HfNbO6Pb2 (Fm-3m) was studied in rMS-RPBEl, where its E_form equals -2.05 eV/atom. Nb2PdTe6 (C2/m) was studied in optB88-vdW, where its E_form equals -0.35 eV/atom. BaGe2Rh2 (I4/mmm) was studied in HSE06 (remark: doubtful: it includes the strain energy of another functional's geometry), where its E_form equals -0.90 eV/atom. Al3Ga2O8 (C2/m) was studied in r2SCAN, where its E_form equals -2.66 eV/atom. MgSc2Zn (Fm-3m) was studied in BEEF-vdW, where its E_form equals -0.17 eV/atom. Within r2SCAN, MoN4Sc3 (P2/c) is found to have an E_form of -1.78 eV/atom. C3La5Se3Y (Cm) was studied in r2SCAN+SOC (remark: doubtful: it includes the strain energy of another functional's geometry), where its E_form equals -1.28 eV/atom. As2Fe3Ti2 (R3m) was studied in HSE06, where its E_form equals -0.17 eV/atom. AsBa4Se2 (Cmcm) was studied in r2SCAN, where its E_form equals -1.76 eV/atom. Ag4Ca3Sr (P4/mmm) was studied in SOGGA (remark: doubtful: it includes the strain energy of another functional's geometry), where its E_form equals -0.20 eV/atom. Ga2MgY2 (P4/mbm) was studied in r2SCAN+rVV10 (remark: doubtful: it includes the strain energy of another functional's geometry), where its E_form equals -0.66 eV/atom. AlAu2B4SiV8 (Imm2) was studied in HSE06, where its E_form equals -0.38 eV/atom. NbPdPtRh (I-4m2) was studied in r2SCAN, where its E_form equals -0.58 eV/atom. Tl2AlGaSe4 (I-42m) was studied in BLYP, where its E_form equals -0.73 eV/atom. A two-dimensional structure of GaInSSe2 (R3m) (number of layers: 1) was studied in rev-vdW-DF2, where its E_form equals -0.54 eV/atom. Cu4RuTa (F-43m) was studied in LDA (remark: doubtful: it includes the strain energy of another functional's geometry), where its E_form equals -0.03 eV/atom.